Q: What does PBEsol ΔSCF on r²SCAN+rVV10 geometries give for a Sn atom (bonded to 4 N, and to 2 O of the surface) of intact adsorbed Sn(NMe2)4 on bare monoclinic ZrO2(-111) (coverage 0.75 per nm²) (remark: its lab check passed, but had no case like this; its calibration, in a metal, may not carry over)?
A: The core-level Sn 3d5/2 binding energy (from the vacuum level of the adsorbate-free surface, calibrated to one measured line) is 490.73 eV.

Q: What does HSE06 ΔSCF on r²SCAN+rVV10 geometries give for a surface Sn atom (bonded to 5 O, and to O of the adsorbate; 1.9 Å below the adsorbate-free surface's top heavy atom) beside reacted MoO2Cl2 (turned into Cl2FMoO2 (with F from the slab, on F and Sn)) on fluorinated rutile SnO2(110), with 4.7 terminal F and 4.7 bridging F per nm² (coverage 0.78 per nm²) (remark: its lab check passed, but had no case like this; its calibration, in a metal, may not carry over; other products may be lower)?
A: The core-level Sn 3d5/2 binding energy (from the vacuum level of the adsorbate-free surface, calibrated to one measured line) is 494.66 eV.

Q: What does HSE06 ΔSCF on r²SCAN+rVV10 geometries give for a Sn atom (bonded to 2 Cl, and to O of the surface) of intact adsorbed SnCl2 on α-cristobalite SiO₂(101) slab with single (Q3) silanols at a coverage of 4.9 nm⁻² (areal coverage of 0.61 per square nanometer) (remark: its lab check passed, but had no case like this; its calibration, in a metal, may not carry over)?
A: The core-level Sn 3d5/2 binding energy (from the vacuum level of the adsorbate-free surface, calibrated to one measured line) is 493.30 eV.

Task: estimate the PBEsol ΔSCF on r²SCAN+rVV10 geometries result for a Sn atom (in C3H9O3Sn; bonded to 3 O, and to 2 O of the surface) of the adsorbed product of the step O-H* + Sn(OMe)4 → O-Sn(OMe)3* + MeOH on hydroxyl-covered wurtzite-type ZnO(0001) bearing 5.6 bridge-bonded OH groups per square nanometer (areal coverage of 0.92 per square nanometer) (remark: its lab check passed, but had no case like this; the slab has an unscreened polarization field; the slab's own field lowers the top's lines by roughly 0.2 eV against the substrate's; its calibration, in a metal, may not carry over; the product may have lower forms).
Answer: core-level Sn 3d5/2 binding energy (from the vacuum level of the adsorbate-free surface, calibrated to one measured line) 489.43 eV

Q: What does r²SCAN ΔSCF on r²SCAN+rVV10 geometries give for a Sn atom (bonded to 4 N, and to 2 Cu of the surface) of intact adsorbed Sn(NMe2)4 on bare Cu(111) (coverage 0.67 per nm²) (remark: its lab check passed, but had no case like this; partly dissociated, with a bond stretched by over 18%; its calibration, in a metal, may not carry over; at best metastable, as a reacted form is lower)?
A: The core-level Sn 3d5/2 binding energy (from the Fermi level, calibrated to one measured line) is 485.09 eV.